crystal & space group & method & remark & CBM effective mass [mₑ] \\
\hline
MgBiAsO4 & Cm & DFT-r2SCAN & - & 0.52 \\
Ba$_{3}$GeO$_{5}$ & P$\bar{4}$3m, cubic & HSE12 & - & 0.40 \\
Zn$_{7}$SeTe$_{6}$ & R3m, rhombohedral & DFT-r2SCAN & - & 0.16 \\
Rb$_{2}$CdZrO$_{4}$ & I$\bar{4}$, tetragonal & DFT-r2SCAN & - & 0.54 \\
Pb$_{3}$CdTe$_{4}$ & C2/m, monoclinic & DFT-PBEsol & doubtful: the gap is so narrow that the bands may be inverted & 0.16 \\
InAl$_{2}$GaSb$_{4}$ & I$\bar{4}$, tetragonal & mBEEF & - & 0.06 \\
ZnMn$_{2}$SnO$_{6}$ & R3, rhombohedral & DFT-PBEsol & doubtful: the gap is so narrow that the bands may be inverted & 0.66 \\
Ta$_{5}$NbN$_{10}$ & Amm2, orthorhombic & DFT-HSE06 & doubtful & 0.66 \\
LaTaN$_{2}$O & Pmc2$_{1}$, orthorhombic & DFT-HSE06 & - & 0.49 \\
Li$_{2}$IBr & I$\bar{4}$2d, tetragonal & DFT-r2SCAN & - & 0.38 \\
CsSnCl$_{2}$Br & Cm, monoclinic & DFT-PBEsol & - & 0.24 \\
K2AgIrH6 & P-3m1 & LDA+SOC & - & 0.67 \\
ScGa$_{4}$AlAs$_{6}$ & P3m1, trigonal & OFR2 & doubtful & 0.86 \\
KLiZnO$_{2}$ & P3m1, trigonal & DFT-r2SCAN & - & 0.34 \\
Al$_{5}$P$_{2}$As$_{3}$ & R3m, rhombohedral & r²SCAN+rVV10 & - & 0.32 \\
Sr3La3P3TeSe2 & Cm & DFT-r2SCAN & doubtful & 0.40 \\